1. Ga₂AsBi (P4̄m2), at 1.5 GPa: PBEsol volume 21.5 Å³/atom
2. Ni4S5F3 (Imm2): PBE volume 17.2 Å³/atom
3. ZrPtSe₂Te₂, nanosheet, +1.5% biaxial strain in its plane: PET-OMAD-S (machine-learned potential) energy relative to the unstrained cell 3.481 meV/atom, mean in-plane stress, positive in tension 0.910 N/m
4. YAlSe₃ (R32), -1% biaxial strain in the (0001) plane: MACE-MPA-0 (machine-learned potential) energy relative to the unstrained cell 1.606 meV/atom, mean in-plane stress, positive in tension -1.050 GPa
5. HfMoC₂O₈ (I4̄m2), at 1.5 GPa: PBEsol volume 9.0 Å³/atom
6. BiSb₃Se₃Te₃, nanosheet: r2SCAN mean electron effective mass 0.13 m_e
7. MoWTe4 (C2/m), -0.5% uniaxial strain along [010]: rVV10 volume 26.5 Å³/atom
8. LiBiTi₂O₆ (P4/mmm): r2SCAN calculated band gap 2.44 eV
9. orthorhombic perovskite SrHfO₃ (Pnma): PBEsol volume 13.5 Å³/atom
10. SiGe (P3m1), +1% biaxial strain in the (0001) plane: Tersoff (force field) volume 21.6 Å³/atom
11. TaSbO5 (Cmcm), at 1.5 GPa: PBE volume 18.4 Å³/atom
12. MgZnSSe (P3m1), +2% biaxial strain in the (0001) plane: HSE06@PBE calculated smallest direct gap 2.571 eV
13. FeCoSeTe, nanosheet: LDA (remark: doubtful) formation energy -0.01 eV/atom
14. Sn4SSe7 (P3m1): r2SCAN (remark: doubtful: it includes the strain energy of another functional's geometry) formation energy -0.13 eV/atom
15. PbSc2NbO6 (R32): PBE calculated band gap 0.00 eV
16. TaZrSi₂ (R3̄m): WC volume 17.8 Å³/atom
17. SnZnO₂ (P4mm): PBEsol (remark: doubtful) mean electron effective mass 0.31 m_e
18. Cd₄HgSe₂Te₃ (Imm2), +0.5% biaxial strain in the (100) plane: PET-OMat-S+D3(BJ) (machine-learned potential) volume 32.5 Å³/atom
19. Hf₃Nb (Pmm2): PBE (remark: doubtful: it includes the strain energy of another functional's geometry) formation energy 0.12 eV/atom
20. Sr₂ZrTiO₆ (Pmm2): HSE06 calculated smallest direct gap 4.466 eV
21. Sn₃PbO₄, nanosheet, +1.6% uniaxial strain in its plane, at right angles to a shortest lattice vector, other dimensions held: optB86b-vdW (remark: doubtful) ionization energy 5.52 eV
22. Fe₄PtNi₃ (Cmmm): EAM (force field) shear modulus (Hill average) 48.08 GPa, Young's modulus (Hill average) 130.9 GPa
23. Cd₂AsCl (R3̄m), at 4 GPa: PBE+D3(BJ) density of states within about 0.2 eV of the Fermi level 0.202 states/eV per atom, mean Fermi velocity 6.010 10⁵ m/s
24. SnGeO₃ (C2/m), -0.75% biaxial strain in the (001) plane: r2SCAN+rVV10 calculated band gap 0.74 eV
25. Sn₄GeS₃Te₂ (Cm), +4.5% uniaxial strain along [010]: PBEsol energy relative to the unstrained cell 9.194 meV/atom, uniaxial stress, positive in tension 2.573 GPa
26. Hf₂ZrSiO₈ (I4̄m2): PBE mean electron effective mass 0.60 m_e
27. Co3Pd2Ni2 (R3m), -1.6% biaxial strain in the (0001) plane: EAM (force field) volume 12.1 Å³/atom
28. CaF2-type Si₂Ni: LDA density of states within about 0.2 eV of the Fermi level 0.295 states/eV per atom, mean Fermi velocity 6.775 10⁵ m/s
29. Hf₂CoNi₂Si₄ (Imm2), at 12 GPa: PBE calculated band gap 0.00 eV
30. As4S3Te3 (C2/m), at 3 GPa: MACE-MPA-0+D3(BJ) (machine-learned potential) volume 22.7 Å³/atom
31. wurtzite GaP (P6₃mc), +0.5% uniaxial strain along [1-100]: PW91 hole mass (harmonic mean over directions) 0.278 m_e; vs expt.: unstrained GaP (F-43m): hole mass 0.6 m_e (single value)
32. LiScHfZrO₆ (I4̄): RPBE (remark: doubtful) mean electron effective mass 3.01 m_e